DFT results

Compound, Space group, Case, Theory, Remark, Result
LaGaSc2O6, R3, -3.6% biaxial strain in the (10-10) plane, r²SCAN, -, computed smallest direct gap 4.796 eV
Zr2V2GeSi, P4mm, -, GGA-PBEsol, -, volume 16.2 Å³ per atom
Ru3Pt, Pmm2, +1.6% strain applied along the [010] axis, PET-OMat-S (machine-learned potential), -, "energy relative to the unstrained cell 4.423 meV/atom; uniaxial stress, positive in tension 6.266 GPa"
MgS2, R-3m, started as C2/m, GGA-PBE, -, formation energy -0.84 eV per atom
SrCuGaP2, I-4m2, -, PET-OMat-S (machine-learned potential), without LO-TO splitting, highest zone-center phonon frequency 292 cm⁻¹
Li3Ag, Fm-3m, -, PET-MAD-S 1.6 (machine-learned potential), -, volume 16.5 Å³ per atom
NbSiO4, P2, -, LDA, doubtful, density of states within about 0.4 eV of the Fermi level 0.359 states/eV per atom
NbSi4C5, I-4m2, -, GGA-PBEsol, -, formation energy -0.04 eV per atom
Nb6CoCu, Pm-3, -, MACE-MPA-0 (machine-learned potential), -, formation energy 0.01 eV per atom
RhCoPt2, C2/m, -2% strain applied along the [001] axis, GGA-PBEsol, -, longest distance from Pt to its first shell of neighbours 2.717 Å; mean transverse strain 0.605 %
SrCd2F6, P-3m1, -, SevenNet-l3i5 (machine-learned potential), -, lowest optical phonon at the zone centre (negative if imaginary) 66.32 cm⁻¹
Ba3Hf3Al2P2, P-4m2, -, r2SCAN+rVV10, -, density of states within about 0.2 eV of the Fermi level 1.344 states/eV per atom
InGaS2, R3m, -1% biaxial strain parallel to (0001), r2SCAN+D4, doubtful, mean electron effective mass 0.20 electron masses
TiSnTe4, P2/m, -2% strain applied along the [010] axis, LDA (VWN), -, computed band gap 0.00 eV
Pt3NiSi4, P2_1/m, -, GGA-PBEsol, -, volume 14.1 Å³ per atom
TaSiC2, P3m1, -, rSCAN, doubtful: it includes the strain energy of another functional's geometry, formation energy -0.10 eV per atom
HfW2CN2, P-3m1, -, GGA-PBEsol, -, density of states within about 0.2 eV of the Fermi level 0.420 states/eV per atom
SrAl2TiO6, P4/mmm, cell parameters taken from SrAl2ZrO6, TPSS, -, hole mass (harmonic mean over directions) 0.660 m_e
InGa3N4, P3m1, -, GGA-PBE, -, volume 12.8 Å³ per atom
Zr2GeSiO8, I-4, +1.6% uniaxial strain along [100], GGA-PBE, -, volume 10.5 Å³ per atom
ReSTe, P-6m2, at 8 GPa, PBE+D3(BJ), -, lattice constant a 3.204 Å; lattice constant c 12.12 Å; density 10.66 g/cm³; mean distance to the nearest neighbour 2.534 Å; shortest distance from Re to its first shell of neighbours 2.382 Å; longest distance from Re to its first shell of neighbours 2.686 Å
In2PSb, P-4m2, -, RPBE, doubtful: it includes the strain energy of another functional's geometry, formation energy 0.16 eV per atom
ScTaInC, P-3m1, P3m1 order with 0% unlike pairs, SCAN, -, density of states within about 0.4 eV of the Fermi level 0.387 states/eV per atom
InGa2Bi3, P3m1, under 1.5 GPa pressure, PET-OMAD-S (machine-learned potential), -, volume 32.5 Å³ per atom